Computed values

According to r2SCAN, Ir9Ta2Sc [P4/mmm] has an average imaginary part of the interband relative permittivity (800–2500 nm) of 31. At the r2SCAN level, Ru6Zr5Mg [Immm] shows an average imaginary part of the interband relative permittivity (800–2500 nm) of 21. According to r2SCAN, Pd2LaSrP2 [P-3m1] has an average imaginary part of the interband relative permittivity (800–2500 nm) of 11. At the r2SCAN level, TaPt4Be3 [P4/mmm] shows an average imaginary part of the interband relative permittivity (800–2500 nm) of 28. According to r2SCAN, Nb2ZrC2 [Immm] has an average imaginary part of the interband relative permittivity (800–2500 nm) of 23. According to r2SCAN, NiLaN [P4_2/mmc] has an average imaginary part of the interband relative permittivity (800–2500 nm) of 18. According to r2SCAN+rVV10, Pd3Ta4Te16 [C2/m] has an average imaginary part of the interband relative permittivity (800–2500 nm) of 27. According to r2SCAN, Ru2CoYC [P4/mmm] has an average imaginary part of the interband relative permittivity (800–2500 nm) of 24. According to r2SCAN, Sn3AuNa2 [P6_3/mmc] has an average imaginary part of the interband relative permittivity (800–2500 nm) of 14. At the r2SCAN level, Sn3Au4MgLa2 [P-4m2] shows an average imaginary part of the interband relative permittivity (800–2500 nm) of 29. At the r2SCAN level, Al4Ga3Nb2 [C2/m] shows an average imaginary part of the interband relative permittivity (800–2500 nm) of 20. At the r2SCAN level, GaCoMo [I4mm] shows an average imaginary part of the interband relative permittivity (800–2500 nm) of 29. According to r2SCAN, GaPt6Ba2As [R-3m] has an average imaginary part of the interband relative permittivity (800–2500 nm) of 28. At the r2SCAN level, Zn3Ag5 [Cmmm] shows an average imaginary part of the interband relative permittivity (800–2500 nm) of 20. At the r2SCAN level, Y3Al2Sn4 [C2/m] shows an average imaginary part of the interband relative permittivity (800–2500 nm) of 28. At the r2SCAN level, Ce3B2N4 [Immm] shows an average imaginary part of the interband relative permittivity (800–2500 nm) of 19. According to r2SCAN, MgRh4Ga3 [Pmmm] has an average imaginary part of the interband relative permittivity (800–2500 nm) of 22. According to r2SCAN, CoIn3 [P42/mnm] has an average imaginary part of the interband relative permittivity (800–2500 nm) of 22. At the r2SCAN level, PdMgAs [F-43m] shows an average imaginary part of the interband relative permittivity (800–2500 nm) of 10. According to r2SCAN, Ti2Te [Cmcm] has an average imaginary part of the interband relative permittivity (800–2500 nm) of 35. According to r2SCAN, Pd3B [Pnma] has an average imaginary part of the interband relative permittivity (800–2500 nm) of 44. According to r2SCAN, Ga2InZr2 [P4/mbm] has an average imaginary part of the interband relative permittivity (800–2500 nm) of 28. According to r2SCAN, IrCr2B2 [Immm] has an average imaginary part of the interband relative permittivity (800–2500 nm) of 34. At the r2SCAN level, La4B3C4 [P2/m] shows an average imaginary part of the interband relative permittivity (800–2500 nm) of 16.